Computed values

| formula | symmetry | case | theory | remark | result |
|---|---|---|---|---|---|
| monoclinic hafnium oxide | P2₁/c | Hfᵢ center, charge -1, spin 1/2, about C1 symmetry, nucleus: Hf with 7 O at 2.08 to 2.32 Å and 1 Hf at 2.61 Å, 2.61 Å from the atom with the most spin | HSE06 | hardly checked against measurements for such a metal; the orbital term is left out, and may be large; the isotropic part lacks core polarization | principal ¹⁷⁷Hf hyperfine value (smallest in size) -5.68 MHz; principal ¹⁷⁷Hf hyperfine value (middle in size) -16.7 MHz; principal ¹⁷⁷Hf hyperfine value (largest in size) -22.5 MHz |
| sulfur at the coincidence-lattice interface of copper (111) with the titanium-terminated (111) face of TiN | - | solute at an Cu site, 1.1 Å from the interface plane, 0.66 nm² of interface per solute atom, matching 4:3 surface unit cells, rotated 30°, TiN at -2.4% and -2.4% strain | r2SCAN | not checked against measurements; an idealized interface, with no sites tried inside the TiN | segregation energy from a substitutional site in bulk Cu (negative if bound) -1.10 eV |
| anatase titanium dioxide | - | Siᵢ center | r2SCAN with HSE06 band edges | a lower state may be missing; a further charge may be stable | highest stable charge 4 e; lowest stable charge 0.00 e |
| the gas-phase protolysis ScBr3 + HCOOH → Sc(HCOO)Br2 + HBr | - | - | transition-state theory with Eckart tunneling on PW6B95-D3(BJ)//ωB97X-D3(BJ) | the same calculation in ωB97M-V missed its lab check on rates; in ωB97M-V at 300 °C it's limited by collisions, so only an upper bound; overstated, as the saddle lies below the reactants | log10 of the rate constant in cm³ molecule⁻¹ s⁻¹ (100 °C, high-pressure limit) -9.5; log10 of the rate constant in cm³ molecule⁻¹ s⁻¹ (200 °C, high-pressure limit) -9.4; log10 of the rate constant in cm³ molecule⁻¹ s⁻¹ (300 °C, high-pressure limit) -9.6; log10 of the rate constant in cm³ molecule⁻¹ s⁻¹ (400 °C, high-pressure limit) -10.0 |
| low-density a-InGaZnO₄ model with ρ = 4.75 g·cm⁻³ | - | O atom (bonded to 2 In and 1 Ga; 3.39 Å from the defect) at an O vacancy holding one H (charge -1; as H on metal; the missing O was bonded to 2 In and 1 Ga; nearest metals Ga at 1.7 Å, In at 2.6 Å, Ga at 3.2 Å, Zn at 3.3 Å and In at 3.5 Å) | HSE06 on r2SCAN geometries | such values missed their lab check; a learned potential made the glass; it may ionize in a larger cell; metals trap two of the electrons, and in HSE06 such forms are almost never as stable as charge +1; the sign means little, as η is near 1 | quadrupole coupling C_Q of ¹⁷O 5.39 MHz |
| α-cristobalite SiO2(101) with 4.9 single silanols per nm² | - | recoil ejection of O from the surface, O sitting 1.50 Å below the top atom, 2-fold coordinated to substrate Si, kicked straight out along the normal, lateral cell area 1.63 nm², 0 K | r2SCAN+rVV10 on r2SCAN geometries | not checked against measurements | frozen-atom removal energy (to take neutral O far away with every atom frozen) 9.61 eV |
| surface decomposition of CH₃CH₂C* to CH₃CHC* + H* on the Si termination of Mo₃Si(110) | - | - | harmonic transition-state theory on RPBE//rev-vdW-DF2 | - | log10 of the forward rate constant in s⁻¹ (200 °C) 6.5; log10 of the forward rate constant in s⁻¹ (300 °C) 7.5; log10 of the forward rate constant in s⁻¹ (400 °C) 8.2; log10 of the backward rate constant in s⁻¹ (300 °C, per site at unit coverages) 10.9 |
| 3-layer H-MoTe₂ slab in the AbA/CaC/AbA configuration | - | site letters run upward, anions uppercase, doped between two symmetric gate electrodes, Fermi statistics at 300 K, nuclei fixed, step = V_above − V_below with each vacuum potential extrapolated to mid-height between the outermost atoms | rev-vdW-DF2 | the same calculation in r2SCAN+rVV10 missed its lab check | electrostatic potential step with 3×10¹³ electrons per cm² 0.0 mV |
| bare Cu(111) | - | reaction Hf(NMe2)4 → C8H23HfN4* + H* (by C-H scission; Hf(NMe2)4 = tetrakis(dimethylamido)hafnium) at a full inhibitor layer of diethyl sulfide (bound by Et2S → C4H9S* + ½ H2; 2.7 per nm²), 1.48 nm² cell | rev-vdW-DF2//r2SCAN+rVV10 | not checked against measurements; the inhibitors move aside, over an unknown barrier | transition-state energy (relative to the separated reactants) 1.04 eV; activation barrier (from the adsorbed state) 1.68 eV |
| gaseous BMe2(iPr) | - | - | PBE0-D3(BJ) | - | dipole moment 0.09 D; HOMO energy -7.80 eV; theoretical HOMO-LUMO gap 7.53 eV; zero-point energy 446.9 kJ/mol; standard entropy at 298 K 387 J/(mol K); harmonic wavenumber of the strongest infrared band 1327 cm-1 |
| Ge(111) surface with each topmost Ge atom bonded to one H atom | - | etch step (*Ge)3GeH + HCl(g) → (*Ge)2GeHCl + *GeH (HCl breaking the Ge-Ge back bond), in-plane cell area of 1.25 nm² | RPBE//r2SCAN+rVV10 | r2SCAN+rVV10 missed its lab check on barriers | activation barrier (from the adsorbed state) 1.99 eV; transition-state energy (relative to the separated reactants) 2.03 eV; reverse barrier 1.18 eV; overall barrier (largest rise from any state to a later one) 2.03 eV |
| the reaction Al(Me-amd)* → Al* + Me-amd* on Al-terminated θ-CuAl2(001) precovered with 10.9 Al per nm² | - | 1.46 nm² cell, Me-amd: N,N'-dimethylacetamidinate | rev-vdW-DF2 | the saddle has no imaginary mode on a rigid slab; the surface itself rearranges | Al-N distance in the transition state (breaking bond) 2.90 Å; net Bader charge on the adsorbate in the transition state -0.97 e; zero-point correction to the forward barrier -0.06 eV |
| single Sn-for-Si substitution 0.6 Å under the mixed Co–Si termination of CoSi(100) | - | tin relaxes away from the ideal site | rev-vdW-DF2 | - | height of Sn above the clean surface's top atoms 0.81 Å; displacement of Sn from the lattice site 1.46 Å; distance from Sn to the nearest Co 2.41 Å; distance from Sn to the nearest Si 2.80 Å; Bader charge of Sn 0.36 e; largest displacement of a host atom 0.14 Å |
| the gas-phase dissociation TaHF → TaF + H | - | - | PBE0-D3(BJ)//ωB97X-D3(BJ) | not checked against measurements; a ground state's spin is unsure | bond dissociation energy at 0 K 2.92 eV |
| amorphous In-Ga-Zn-O (In:Ga:Zn = 1:2:1) | - | O atom (bonded to 1 In, 2 Ga and 1 Zn; 3.88 Å from the defect) at an O vacancy holding one H (charge -1; as H on metal; the missing O was bonded to 3 Ga; nearest metals Ga at 1.4 Å, Zn at 2.0 Å, Ga at 2.3 Å, Zn at 3.0 Å and Ga at 3.2 Å) | r2SCAN | such values missed their lab check; a learned potential made the glass; metals trap two of the electrons, and in HSE06 such forms are almost never as stable as charge +1 | quadrupole coupling C_Q of ¹⁷O 1.97 MHz; field-gradient asymmetry η 0.62 |
| gas-phase dissociative ionization e⁻ + InCl2(NMe2) → InCl(NMe2) + Cl⁺ + 2 e⁻ | - | - | r2SCAN-D4//ωB97X-D3(BJ) | not checked against measurements | thermochemical threshold energy at 0 K 16.62 eV |
| amorphous sp²-bonded BN | - | reaction B-N + NH3 → B-NH2 + H-N of one molecule with one B-N bond, at one 1.51 Å bond picked for a low transition state and for a low product, with the attacked B bonded to 3 N, and the leaving N to 3 B at angles of 105° and 135° to the bond, in the product | r2SCAN+rVV10 | the glass is a bond-switching model | distance from the attacked B to the leaving N 3.21 Å; distance from the attacked B to the molecule's N 1.40 Å; distance from the molecule's N to the transferred H 3.86 Å; distance from the leaving N to the transferred H 1.01 Å |
| the gas-phase dissociative ionization e⁻ + ZrCl(OH)3 → ZrCl(OH)2 + OH⁺ + 2 e⁻ | - | - | CCSD(T)//ωB97X-D3(BJ) | not checked against measurements | thermochemical threshold energy at 0 K 18.35 eV |
| CH₃CHCH₂(ads) → CH₂CHCH₂(ads) + H(ads) on the Mo(321) surface | - | - | rev-vdW-DF2 | - | C-H distance in the transition state (breaking bond) 1.48 Å; magnitude of the transition state's imaginary frequency (rigid slab) 831 cm-1; net Bader charge on the adsorbate in the transition state -0.67 e; zero-point correction to the forward barrier -0.10 eV |
| a-Si₃N₄ surface bearing 4.3 NH₂ groups and 4.3 NH groups per nm² | - | reaction [C5H9O2]* + Mo(CO)6 → [C5H9O2]Mo(CO)5* + CO at a full inhibitor layer of pivalic acid (bound by tBuCOOH + NH2* → C5H9O2* + NH3; 3.4 per nm²), supercell area of 1.16 nm² | HSE06-D3(BJ)//r2SCAN+rVV10 | not checked against measurements; from a constrained structure, not a true saddle; its edge-sharing tetrahedra may be unusually reactive; one patch of a glass that a learned potential made; the slab has a lower form | transition-state energy (relative to the separated reactants) 1.44 eV; activation barrier (from the adsorbed state) 1.83 eV |
| formation of H₂O and SiH(SiH₃)₂(OGeH₃) from H₂O₂ and SiH(GeH₃)(SiH₃)₂ in aqueous solution | - | 1 molar in pure water, molecules treated as undissociated, explicit solvent omitted | ωB97M-V/C-PCM//B3LYP-D4 | checked against only a few measurements | Gibbs energy of reaction at 25 °C -400.2 kJ/mol |
| clean (0001) facet of Ru | - | tricarbonyl(trimethylenemethane)ruthenium adsorbed on a full inhibitor layer of acetic acid (bound by AcOH → C2H3O2* + ½ H2; 7.6 per nm²), supercell area 1.57 nm², p_gas = 10 Pa | transition-state theory on rev-vdW-DF2//r2SCAN+rVV10 | not checked against measurements; with estimated vibrations | log10 of the equilibrium fractional coverage by the intact molecule, ignoring reactions (250 °C) -11.6 |
| gaseous Si(OtBu)3 | - | name: tris(tert-butoxo)silicon | ωB97M-V//ωB97X-D3(BJ) | not checked against measurements | vertical ionization energy 6.78 eV; adiabatic ionization energy 5.23 eV; vertical electron affinity 0.29 eV; adiabatic electron affinity 1.42 eV; anion vertical detachment energy 2.21 eV |
| amorphous In-Ga-Zn oxide (In:Ga:Zn = 1:1:2) | - | H atom (neighbours In at 1.82 Å (which has 4 O), In at 1.87 Å (5 O), Zn at 2.20 Å (4 O); nearest O at 2.36 and 2.46 Å) at interstitial H (charge -1; as H on metal; nearest metals In at 1.8 Å, In at 1.9 Å, Zn at 2.2 Å, Zn at 2.9 Å and Zn at 3.2 Å) | LAK on r2SCAN geometries | such values missed their lab check, which had only other elements; a learned potential made the glass; usually not the lowest form at this charge; includes a lasting rearrangement of the glass | quadrupole coupling C_Q of ²H 0.072 MHz; field-gradient asymmetry η 0.35 |